Relaxed structures from a DFT study of Ge at the Σ3 (112)[1-10] symmetric tilt grain boundary in fcc Cu

They can include metastable forms and reference structures, such as a clean host or a free molecule. Learned potentials proposed many of the starting structures, and made any amorphous part.

A periodic cell (Cu231Ge), relaxed in r2SCAN with the first 20 atoms held:
232
Lattice="5.0567 6.1932 0 -5.0567 6.1932 0 0 0 42.5377" pbc="T T T"
Cu 0 0.061 0.922
Cu -1.264 4.151 0.874
Cu 1.264 4.15 0.874
Cu -2.528 6.254 0.922
Cu 0 6.254 0.922
Cu 2.528 6.254 0.922
Cu -1.264 10.344 0.874
Cu 1.264 10.344 0.874
Cu -2.529 3.63 40.982
Cu 0 3.63 40.982
Cu 2.529 3.63 40.982
Cu 0 9.823 40.982
Cu -3.793 5.758 41.424
Cu -1.264 5.758 41.424
Cu 1.264 5.758 41.424
Cu 3.793 5.758 41.424
Cu -1.264 1.926 42.401
Cu 1.264 1.926 42.401
Cu -1.264 8.119 42.401
Cu 1.264 8.119 42.401
Cu 0.002 2.329 2.024
Cu -2.527 8.523 2.024
Cu 0.002 8.523 2.024
Cu 2.53 8.523 2.024
Cu -3.791 6.582 2.958
Cu -1.262 6.582 2.958
Cu 1.266 6.582 2.958
Cu 3.794 6.582 2.958
Cu -2.525 4.496 3.236
Cu 0.003 4.497 3.236
Cu 2.532 4.497 3.235
Cu 0.003 10.69 3.235
Cu -1.261 2.536 4.209
Cu 1.267 2.536 4.209
Cu -1.262 8.73 4.209
Cu 1.267 8.729 4.209
Cu 0.002 0.488 5.03
Cu -2.527 6.681 5.031
Cu 0.002 6.681 5.031
Cu 2.53 6.681 5.03
Cu -1.263 4.617 5.554
Cu 1.266 4.617 5.554
Cu -1.263 10.81 5.553
Cu 1.265 10.81 5.553
Cu 0.001 2.583 6.395
Cu -2.527 8.777 6.396
Cu 0.001 8.776 6.396
Cu 2.529 8.777 6.395
Cu -3.793 6.706 7.157
Cu -1.265 6.707 7.157
Cu 1.264 6.707 7.157
Cu 3.792 6.706 7.157
Cu -2.53 4.647 7.799
Cu -0.002 4.647 7.799
Cu 2.527 4.647 7.8
Cu -0.002 10.84 7.8
Cu -1.266 2.594 8.58
Cu 1.262 2.594 8.581
Cu -1.266 8.787 8.582
Cu 1.263 8.787 8.581
Cu -0.004 0.528 9.32
Cu -2.532 6.721 9.319
Cu -0.003 6.721 9.319
Cu 2.526 6.721 9.32
Cu -3.796 4.661 10.01
Cu -1.268 4.661 10.01
Cu 1.26 4.661 10.01
Cu 3.788 4.661 10.012
Cu -0.005 2.602 10.769
Cu -2.534 8.795 10.768
Cu -0.003 8.795 10.769
Cu 2.525 8.796 10.77
Cu -3.797 6.733 11.497
Cu -1.269 6.732 11.495
Cu 1.259 6.733 11.497
Cu 3.787 6.732 11.501
Cu -2.535 4.671 12.206
Cu -0.006 4.671 12.206
Cu 2.521 4.671 12.206
Cu -0.005 10.864 12.206
Cu -1.271 2.612 12.967
Cu 1.257 2.611 12.963
Cu -1.27 8.805 12.958
Cu 1.258 8.804 12.963
Cu -0.005 0.551 13.68
Cu -2.535 6.745 13.678
Cu -0.009 6.744 13.678
Cu 2.519 6.744 13.681
Cu -3.8 4.683 14.393
Cu -1.273 4.683 14.391
Cu 1.256 4.683 14.392
Cu 3.785 4.681 14.391
Cu -0.008 2.625 15.168
Cu -2.538 8.812 15.16
Cu -0.007 8.812 15.161
Cu 2.519 8.817 15.168
Cu -3.801 6.757 15.862
Cu -1.275 6.761 15.858
Cu 1.253 6.757 15.861
Cu 3.783 6.767 15.852
Cu -2.532 4.688 16.568
Cu -0.017 4.689 16.568
Cu 2.504 4.682 16.562
Cu 0.003 10.876 16.564
Cu -1.275 2.624 17.398
Cu 1.242 2.616 17.393
Cu -1.276 8.803 17.382
Cu 1.265 8.809 17.392
Cu 0.001 0.583 18.037
Cu -2.537 6.764 18.035
Cu -0.015 6.764 18.034
Cu 2.505 6.776 18.036
Cu -3.768 4.676 18.745
Cu -1.274 4.677 18.743
Cu 1.219 4.677 18.745
Ge 3.78 4.675 18.745
Cu -0.014 2.648 19.717
Cu -2.553 8.832 19.725
Cu 0.001 8.834 19.726
Cu 2.521 8.842 19.717
Cu -3.792 6.719 20.174
Cu -1.276 6.71 20.166
Cu 1.239 6.721 20.174
Cu 3.78 6.721 20.172
Cu -1.277 4.36 21.137
Cu -1.277 10.542 21.149
Cu 1.235 4.357 21.15
Cu 1.268 10.55 21.151
Cu -1.276 2.126 22.128
Cu 1.253 2.128 22.138
Cu -1.276 8.314 22.145
Cu 1.252 8.32 22.138
Cu -0.009 0.026 22.219
Cu -2.538 6.216 22.219
Cu -0.014 6.216 22.218
Cu 2.514 6.219 22.218
Cu -2.537 3.937 23.306
Cu -0.018 3.937 23.306
Cu 2.515 3.939 23.301
Cu -0.012 10.131 23.302
Cu 3.78 5.872 24.249
Cu -3.804 5.871 24.251
Cu -1.277 5.874 24.251
Cu 1.25 5.871 24.25
Cu -0.014 1.767 24.503
Cu -2.543 7.96 24.508
Cu -0.013 7.96 24.508
Cu 2.514 7.96 24.504
Cu -1.278 3.722 25.493
Cu 1.25 3.721 25.489
Cu -1.278 9.915 25.49
Cu 1.251 9.915 25.49
Cu -2.541 5.77 26.32
Cu -0.013 5.77 26.32
Cu 2.515 5.77 26.318
Cu -0.013 11.963 26.318
Cu -1.277 1.643 26.832
Cu 1.251 1.643 26.833
Cu -1.277 7.836 26.833
Cu 1.252 7.836 26.833
Cu -2.542 3.676 27.679
Cu -0.012 3.676 27.679
Cu 2.516 3.676 27.679
Cu -0.012 9.87 27.679
Cu -3.804 5.75 28.442
Cu -1.275 5.75 28.443
Cu 1.253 5.75 28.442
Cu 3.781 5.75 28.441
Cu -0.009 1.619 29.083
Cu -2.538 7.812 29.083
Cu -0.01 7.812 29.083
Cu 2.519 7.812 29.082
Cu -1.274 3.673 29.864
Cu 1.254 3.673 29.865
Cu -1.274 9.867 29.865
Cu 1.254 9.866 29.865
Cu -2.537 5.742 30.604
Cu -0.009 5.742 30.604
Cu 2.52 5.742 30.604
Cu -0.008 11.935 30.604
Cu -1.271 1.611 31.295
Cu 1.257 1.611 31.296
Cu -1.271 7.805 31.295
Cu 1.257 7.805 31.296
Cu -2.535 3.672 32.053
Cu -0.008 3.672 32.053
Cu 2.521 3.672 32.053
Cu -0.007 9.866 32.053
Cu -3.799 5.737 32.782
Cu -1.27 5.737 32.782
Cu 1.258 5.737 32.782
Cu 3.787 5.737 32.782
Cu -0.005 1.608 33.49
Cu -2.534 7.802 33.491
Cu -0.005 7.802 33.49
Cu 2.523 7.802 33.49
Cu -1.269 3.671 34.247
Cu 1.259 3.671 34.246
Cu -1.269 9.864 34.247
Cu 1.26 9.864 34.246
Cu -2.532 5.734 34.965
Cu -0.004 5.734 34.965
Cu 2.524 5.734 34.964
Cu -0.004 11.927 34.965
Cu -1.267 1.607 35.676
Cu 1.261 1.607 35.676
Cu -1.267 7.8 35.677
Cu 1.261 7.801 35.676
Cu -2.531 3.67 36.452
Cu -0.003 3.67 36.452
Cu 2.526 3.669 36.452
Cu -0.002 9.863 36.452
Cu -3.794 5.728 37.143
Cu -1.266 5.728 37.143
Cu 1.262 5.728 37.143
Cu 3.791 5.728 37.143
Cu -0.001 1.606 37.851
Cu -2.529 7.8 37.851
Cu -0.001 7.8 37.851
Cu 2.527 7.8 37.851
Cu -1.265 3.667 38.678
Cu 1.264 3.667 38.678
Cu -1.265 9.86 38.678
Cu 1.264 9.86 38.679
Cu -2.529 5.719 39.306
Cu 0 5.719 39.306
Cu 2.528 5.719 39.306
Cu 0 11.912 39.306
Cu -1.263 1.606 40.012
Cu 1.265 1.606 40.012
Cu -1.263 7.799 40.012
Cu 1.265 7.799 40.012

A periodic cell (Cu231Ge), relaxed in r2SCAN with the first 20 atoms held:
232
Lattice="5.0567 6.1932 0 -5.0567 6.1932 0 0 0 42.5377" pbc="T T T"
Cu 0 0.061 0.922
Cu -1.264 4.151 0.874
Cu 1.264 4.15 0.874
Cu -2.528 6.254 0.922
Cu 0 6.254 0.922
Cu 2.528 6.254 0.922
Cu -1.264 10.344 0.874
Cu 1.264 10.344 0.874
Cu -2.529 3.63 40.982
Cu 0 3.63 40.982
Cu 2.529 3.63 40.982
Cu 0 9.823 40.982
Cu -3.793 5.758 41.424
Cu -1.264 5.758 41.424
Cu 1.264 5.758 41.424
Cu 3.793 5.758 41.424
Cu -1.264 1.926 42.401
Cu 1.264 1.926 42.401
Cu -1.264 8.119 42.401
Cu 1.264 8.119 42.401
Cu 0.001 2.327 2.024
Cu -2.527 8.52 2.024
Cu 0.001 8.52 2.024
Cu 2.529 8.52 2.024
Cu -3.792 6.576 2.956
Cu -1.263 6.575 2.956
Cu 1.265 6.576 2.956
Cu 3.794 6.576 2.956
Cu -2.526 4.49 3.238
Cu 0.002 4.49 3.239
Cu 2.53 4.49 3.238
Cu 0.002 10.683 3.238
Cu -1.263 2.526 4.209
Cu 1.266 2.526 4.208
Cu -1.263 8.719 4.208
Cu 1.266 8.719 4.209
Cu 0.001 0.473 5.028
Cu -2.528 6.666 5.029
Cu 0 6.667 5.028
Cu 2.529 6.666 5.028
Cu -1.265 4.602 5.555
Cu 1.264 4.602 5.556
Cu -1.265 10.795 5.556
Cu 1.263 10.795 5.555
Cu -0.001 2.566 6.395
Cu -2.53 8.759 6.395
Cu -0.001 8.759 6.395
Cu 2.527 8.759 6.395
Cu -3.795 6.687 7.155
Cu -1.267 6.687 7.156
Cu 1.262 6.687 7.155
Cu 3.79 6.687 7.154
Cu -2.533 4.626 7.799
Cu -0.005 4.626 7.799
Cu 2.524 4.626 7.8
Cu -0.005 10.819 7.799
Cu -1.269 2.572 8.58
Cu 1.26 2.572 8.58
Cu -1.269 8.765 8.58
Cu 1.259 8.765 8.58
Cu -0.007 0.504 9.317
Cu -2.534 6.697 9.318
Cu -0.005 6.697 9.317
Cu 2.522 6.697 9.317
Cu -1.271 4.636 10.009
Cu 1.257 4.636 10.01
Cu 3.785 4.636 10.01
Cu 1.256 10.829 10.009
Cu -0.007 2.575 10.767
Cu -2.536 8.769 10.768
Cu -0.008 8.769 10.767
Cu 2.521 8.769 10.766
Cu -3.802 6.705 11.494
Cu -1.272 6.705 11.494
Cu 1.256 6.705 11.497
Cu 3.783 6.705 11.496
Cu -2.539 4.641 12.201
Cu -0.01 4.641 12.203
Cu 2.518 4.642 12.206
Cu -0.01 10.835 12.203
Cu -1.275 2.58 12.96
Cu 1.253 2.58 12.96
Cu -1.274 8.774 12.96
Cu 1.255 8.773 12.96
Cu -0.012 0.517 13.677
Cu -2.54 6.711 13.672
Cu -0.011 6.711 13.678
Cu 2.517 6.712 13.68
Cu -1.278 4.648 14.388
Cu 1.251 4.648 14.391
Cu 3.781 4.648 14.391
Cu 1.253 10.841 14.388
Cu -0.016 2.586 15.159
Cu -2.541 8.779 15.159
Cu -0.009 8.78 15.16
Cu 2.516 8.781 15.165
Cu -3.807 6.721 15.852
Cu -1.278 6.721 15.853
Cu 1.251 6.723 15.858
Cu 3.778 6.724 15.857
Cu -2.544 4.651 16.566
Cu -0.021 4.651 16.564
Cu 2.513 4.657 16.566
Cu -0.01 10.844 16.565
Cu -1.284 2.588 17.388
Cu 1.238 2.589 17.36
Cu -1.27 8.783 17.362
Cu 1.252 8.781 17.388
Cu -0.023 0.528 18.023
Cu -2.545 6.712 18.014
Cu -0.01 6.721 18.022
Cu 2.512 6.728 18.03
Cu -1.285 4.641 18.739
Cu 1.232 4.655 18.732
Cu 3.793 4.656 18.734
Cu 1.252 10.834 18.739
Cu -0.037 2.609 19.696
Ge -2.545 8.815 19.698
Cu 0.003 8.802 19.697
Cu 2.512 8.796 19.705
Cu -3.811 6.682 20.164
Cu -1.281 6.684 20.165
Cu 1.248 6.669 20.157
Cu 3.775 6.669 20.158
Cu -1.286 4.298 21.131
Cu 1.25 10.491 21.131
Cu 1.237 4.271 21.156
Cu -1.27 10.464 21.157
Cu -1.279 2.075 22.163
Cu -2.545 6.141 22.188
Cu -0.008 6.151 22.18
Cu 2.512 6.156 22.186
Cu 1.248 8.268 22.164
Cu -0.025 12.345 22.181
Cu 1.242 2.045 22.281
Cu -1.272 8.238 22.282
Cu -2.545 3.913 23.313
Cu -0.026 3.92 23.319
Cu 2.512 3.923 23.332
Cu -0.006 10.113 23.32
Cu -3.809 5.896 24.224
Cu -1.279 5.895 24.223
Cu 1.247 5.888 24.227
Cu 3.778 5.889 24.228
Cu -0.022 1.779 24.577
Cu -2.544 7.972 24.594
Cu -0.009 7.971 24.579
Cu 2.513 7.968 24.553
Cu -1.283 3.763 25.504
Cu 1.245 3.762 25.512
Cu -1.276 9.956 25.512
Cu 1.252 9.957 25.504
Cu -2.543 5.824 26.308
Cu -0.017 5.822 26.309
Cu 2.513 5.819 26.307
Cu -0.012 12.015 26.309
Cu -1.28 1.69 26.866
Cu 1.249 1.69 26.875
Cu -1.276 7.884 26.875
Cu 1.253 7.884 26.866
Cu -2.542 3.731 27.691
Cu -0.016 3.731 27.693
Cu 2.515 3.729 27.693
Cu -0.011 9.924 27.693
Cu -3.804 5.8 28.445
Cu -1.277 5.8 28.446
Cu 1.252 5.8 28.443
Cu 3.78 5.8 28.442
Cu -0.012 1.667 29.104
Cu -2.539 7.859 29.107
Cu -0.009 7.86 29.104
Cu 2.518 7.86 29.102
Cu -1.275 3.72 29.877
Cu 1.253 3.72 29.875
Cu -1.274 9.914 29.875
Cu 1.254 9.914 29.876
Cu -2.538 5.785 30.611
Cu -0.009 5.785 30.61
Cu 2.519 5.786 30.609
Cu -0.01 11.979 30.61
Cu -1.273 1.652 31.309
Cu 1.256 1.652 31.309
Cu -1.272 7.845 31.309
Cu 1.256 7.845 31.308
Cu -2.536 3.71 32.062
Cu -0.008 3.711 32.061
Cu 2.52 3.711 32.061
Cu -0.008 9.904 32.061
Cu -3.8 5.772 32.789
Cu -1.271 5.772 32.789
Cu 1.257 5.772 32.789
Cu 3.785 5.771 32.789
Cu -0.006 1.641 33.499
Cu -2.534 7.834 33.5
Cu -0.006 7.834 33.499
Cu 2.522 7.833 33.499
Cu -1.27 3.7 34.254
Cu 1.259 3.7 34.254
Cu -1.269 9.893 34.254
Cu 1.259 9.893 34.254
Cu -2.533 5.76 34.97
Cu -0.004 5.76 34.97
Cu 2.524 5.76 34.97
Cu -0.005 11.953 34.97
Cu -1.268 1.631 35.682
Cu 1.261 1.631 35.682
Cu -1.268 7.824 35.682
Cu 1.261 7.824 35.682
Cu -2.531 3.69 36.457
Cu -0.003 3.69 36.457
Cu 2.526 3.689 36.457
Cu -0.003 9.883 36.457
Cu -3.795 5.745 37.147
Cu -1.266 5.746 37.147
Cu 1.262 5.746 37.146
Cu 3.79 5.745 37.146
Cu -0.001 1.621 37.854
Cu -2.53 7.814 37.854
Cu -0.001 7.814 37.854
Cu 2.527 7.814 37.854
Cu -1.265 3.677 38.682
Cu 1.263 3.677 38.682
Cu -1.265 9.87 38.682
Cu 1.263 9.87 38.682
Cu -2.529 5.727 39.307
Cu 0 5.728 39.307
Cu 2.528 5.728 39.307
Cu -0.001 11.921 39.307
Cu -1.263 1.61 40.013
Cu 1.265 1.61 40.013
Cu -1.263 7.803 40.013
Cu 1.265 7.803 40.013

A periodic cell (Cu231Ge), relaxed in r2SCAN with the first 20 atoms held:
232
Lattice="5.0567 6.1932 0 -5.0567 6.1932 0 0 0 42.5377" pbc="T T T"
Cu 0 0.061 0.922
Cu -1.264 4.151 0.874
Cu 1.264 4.15 0.874
Cu -2.528 6.254 0.922
Cu 0 6.254 0.922
Cu 2.528 6.254 0.922
Cu -1.264 10.344 0.874
Cu 1.264 10.344 0.874
Cu -2.529 3.63 40.982
Cu 0 3.63 40.982
Cu 2.529 3.63 40.982
Cu 0 9.823 40.982
Cu -3.793 5.758 41.424
Cu -1.264 5.758 41.424
Cu 1.264 5.758 41.424
Cu 3.793 5.758 41.424
Cu -1.264 1.926 42.401
Cu 1.264 1.926 42.401
Cu -1.264 8.119 42.401
Cu 1.264 8.119 42.401
Cu 0.001 2.327 2.024
Cu -2.527 8.52 2.023
Cu 0.002 8.521 2.024
Cu 2.53 8.521 2.023
Cu -3.791 6.577 2.956
Cu -1.262 6.577 2.956
Cu 1.266 6.577 2.957
Cu 3.794 6.577 2.957
Cu -2.525 4.492 3.237
Cu 0.003 4.492 3.237
Cu 2.531 4.492 3.237
Cu 0.003 10.685 3.238
Cu -1.262 2.529 4.209
Cu 1.267 2.529 4.208
Cu -1.262 8.722 4.209
Cu 1.267 8.722 4.209
Cu 0.002 0.477 5.029
Cu -2.527 6.671 5.029
Cu 0.002 6.671 5.029
Cu 2.53 6.671 5.029
Cu -1.263 4.606 5.555
Cu 1.265 4.606 5.554
Cu -1.263 10.8 5.555
Cu 1.265 10.8 5.555
Cu 0.001 2.571 6.395
Cu -2.528 8.764 6.395
Cu 0.001 8.764 6.395
Cu 2.529 8.764 6.395
Cu -3.793 6.693 7.155
Cu -1.265 6.693 7.155
Cu 1.264 6.693 7.155
Cu 3.792 6.693 7.155
Cu -2.53 4.632 7.799
Cu -0.002 4.632 7.799
Cu 2.526 4.632 7.799
Cu -0.002 10.825 7.8
Cu -1.266 2.577 8.58
Cu 1.262 2.577 8.58
Cu -1.266 8.77 8.58
Cu 1.262 8.771 8.58
Cu -0.003 0.51 9.317
Cu -2.532 6.703 9.317
Cu -0.003 6.703 9.317
Cu 2.525 6.703 9.317
Cu -1.269 4.642 10.009
Cu 1.26 4.642 10.01
Cu 3.788 4.642 10.01
Cu 1.26 10.835 10.009
Cu -0.005 2.582 10.768
Cu -2.533 8.775 10.767
Cu -0.004 8.775 10.768
Cu 2.524 8.775 10.768
Cu -3.798 6.711 11.495
Cu -1.27 6.712 11.495
Cu 1.259 6.712 11.495
Cu 3.788 6.711 11.495
Cu -2.535 4.648 12.203
Cu -0.007 4.648 12.203
Cu 2.522 4.648 12.203
Cu -0.006 10.841 12.203
Cu -1.271 2.586 12.962
Cu 1.257 2.586 12.959
Cu -1.271 8.78 12.959
Cu 1.257 8.78 12.962
Cu -0.007 0.524 13.676
Cu -2.536 6.717 13.677
Cu -0.009 6.718 13.676
Cu 2.521 6.718 13.677
Cu -1.274 4.653 14.39
Cu 1.255 4.652 14.387
Cu 3.785 4.652 14.387
Cu 1.257 10.846 14.39
Cu -0.008 2.591 15.165
Cu -2.538 8.783 15.162
Cu -0.01 8.784 15.164
Cu 2.519 8.784 15.169
Cu -3.802 6.727 15.857
Cu -1.275 6.727 15.857
Cu 1.253 6.727 15.853
Cu 3.784 6.726 15.853
Cu -2.539 4.658 16.569
Cu -0.012 4.657 16.562
Cu 2.518 4.657 16.558
Cu -0.01 10.85 16.563
Cu -1.274 2.598 17.389
Cu 1.254 2.598 17.386
Cu -1.278 8.792 17.386
Cu 1.25 8.792 17.39
Cu -0.01 0.547 18.019
Cu -2.541 6.742 18.023
Cu -0.016 6.741 18.019
Cu 2.515 6.739 18.014
Cu -3.807 4.664 18.73
Cu -1.274 4.664 18.73
Cu 1.252 4.658 18.72
Cu 3.78 4.659 18.72
Cu -0.01 2.635 19.688
Cu -2.542 8.825 19.685
Cu -0.018 8.83 19.688
Cu 2.514 8.836 19.676
Cu -3.802 6.7 20.148
Cu -1.286 6.7 20.148
Cu 1.231 6.702 20.128
Cu 3.795 6.703 20.129
Cu -1.284 4.327 21.119
Cu 1.236 4.309 21.116
Cu -1.267 10.504 21.115
Cu 1.255 10.52 21.12
Cu -1.261 2.116 22.131
Cu -1.283 8.296 22.147
Cu 1.238 8.31 22.13
Cu 1.257 2.101 22.15
Cu -5.05 6.187 22.191
Cu -2.543 6.187 22.191
Cu -0.038 6.189 22.19
Ge 2.512 6.198 22.179
Cu -2.542 3.933 23.3
Cu -0.025 3.924 23.305
Cu 2.515 3.923 23.308
Cu -0.001 10.116 23.306
Cu -3.802 5.888 24.237
Cu -1.282 5.889 24.237
Cu 1.245 5.888 24.244
Cu 3.784 5.888 24.244
Cu -0.005 1.782 24.542
Cu -2.54 7.977 24.535
Cu -0.018 7.975 24.541
Cu 2.517 7.989 24.567
Cu -1.276 3.757 25.498
Cu 1.252 3.751 25.502
Cu -1.276 9.944 25.502
Cu 1.251 9.949 25.498
Cu -2.54 5.81 26.315
Cu -0.013 5.809 26.313
Cu 2.517 5.807 26.32
Cu -0.011 12.002 26.313
Cu -1.271 1.678 26.85
Cu 1.257 1.678 26.856
Cu -1.276 7.871 26.856
Cu 1.252 7.872 26.85
Cu -2.538 3.716 27.685
Cu -0.01 3.715 27.685
Cu 2.518 3.715 27.691
Cu -0.01 9.908 27.685
Cu -3.802 5.784 28.445
Cu -1.273 5.784 28.444
Cu 1.254 5.785 28.445
Cu 3.785 5.785 28.445
Cu -0.008 1.653 29.093
Cu -2.536 7.844 29.096
Cu -0.008 7.845 29.093
Cu 2.521 7.846 29.09
Cu -1.272 3.705 29.871
Cu 1.256 3.706 29.873
Cu -1.271 9.899 29.873
Cu 1.256 9.898 29.871
Cu -2.535 5.772 30.607
Cu -0.007 5.772 30.609
Cu 2.521 5.773 30.607
Cu -0.007 11.965 30.609
Cu -1.27 1.639 31.302
Cu 1.258 1.639 31.303
Cu -1.27 7.832 31.303
Cu 1.258 7.832 31.302
Cu -2.534 3.698 32.057
Cu -0.007 3.699 32.059
Cu 2.523 3.699 32.058
Cu -0.005 9.891 32.059
Cu -3.797 5.761 32.786
Cu -1.27 5.761 32.786
Cu 1.259 5.761 32.786
Cu 3.787 5.761 32.786
Cu -0.005 1.631 33.495
Cu -2.533 7.824 33.495
Cu -0.004 7.824 33.495
Cu 2.524 7.824 33.495
Cu -1.268 3.69 34.251
Cu 1.26 3.691 34.251
Cu -1.268 9.884 34.251
Cu 1.261 9.883 34.251
Cu -2.532 5.751 34.968
Cu -0.003 5.751 34.967
Cu 2.525 5.752 34.968
Cu -0.003 11.945 34.967
Cu -1.267 1.623 35.679
Cu 1.262 1.623 35.68
Cu -1.267 7.816 35.679
Cu 1.262 7.816 35.679
Cu -2.53 3.683 36.456
Cu -0.002 3.683 36.455
Cu 2.527 3.683 36.456
Cu -0.002 9.877 36.455
Cu -3.794 5.74 37.145
Cu -1.266 5.74 37.145
Cu 1.263 5.74 37.145
Cu 3.792 5.74 37.145
Cu -0.001 1.616 37.853
Cu -2.529 7.809 37.853
Cu 0 7.81 37.853
Cu 2.528 7.81 37.853
Cu -1.264 3.674 38.681
Cu 1.264 3.674 38.681
Cu -1.264 9.867 38.681
Cu 1.264 9.867 38.681
Cu -2.528 5.725 39.306
Cu 0 5.725 39.306
Cu 2.529 5.725 39.306
Cu 0 11.918 39.306
Cu -1.263 1.609 40.013
Cu 1.265 1.609 40.013
Cu -1.263 7.802 40.013
Cu 1.265 7.802 40.013
